With PBE+D3(BJ), we obtain for a two-dimensional crystal of NbMoReS$_{6}$ (niobium molybdenum rhenium sulfide) [Cm, #8] (3-layer) an energy of cleavage of 0.56 J m-2.